Calculated properties

Q: What does r2SCAN+rVV10 give for a slab model of the orthorhombic Pca21 Hf0.5Zr0.5O2 (110) surface (free-standing, 8 cation layers) (polar c axis, layer-by-layer Hf/Zr ordering, no adsorbates) (remark: not checked against measurements)?
A: The average bond length d_avg in cation layer 1 from the surface (mean of both sides of the slab) is 2.068 Å, the average bond length d_avg in cation layer 2 from the surface (mean of both sides of the slab) is 2.132 Å, the average bond length d_avg in cation layer 3 from the surface (mean of both sides of the slab) is 2.135 Å and the average bond length d_avg in cation layer 4 from the surface (mean of both sides of the slab) is 2.140 Å.

Q: What does r2SCAN+rVV10 give for a slab model of the orthorhombic Pca21 ZrO2 (111) surface (free-standing, 5 cation layers) (polar direction c, surface excess of 1 O per 46 Å² on each side, as peroxo species) (remark: not checked against measurements; it may have no barrier to the lower form; only metastable)?
A: The avg. bond length (cation layer no. 1 from the +P surface) is 2.153 Å, the avg. bond length (cation layer no. 2 from the +P surface) is 2.137 Å, the avg. bond length (cation layer no. 3 from the +P surface) is 2.138 Å, the avg. bond length (cation layer no. 4 from the +P surface) is 2.139 Å and the avg. bond length (cation layer no. 5 from the +P surface) is 2.139 Å.

Task: estimate the r2SCAN+rVV10 result for a slab model of the orthorhombic Pca21 HfO2 (011) surface (free-standing, 8 cation layers) (polar along c, 1×2 lateral cell, O²⁻ excess on the positive face and equal deficit on the negative face, each 1 per 74 Å²) (remark: not checked against measurements).
Answer: avg. bond length (cation layer no. 1 from the +P surface) 2.069 Å, avg. bond length (cation layer no. 2 from the +P surface) 2.144 Å, avg. bond length (cation layer no. 3 from the +P surface) 2.143 Å, avg. bond length (cation layer no. 4 from the +P surface) 2.136 Å, avg. bond length (cation layer no. 5 from the +P surface) 2.130 Å and avg. bond length (cation layer no. 6 from the +P surface) 2.127 Å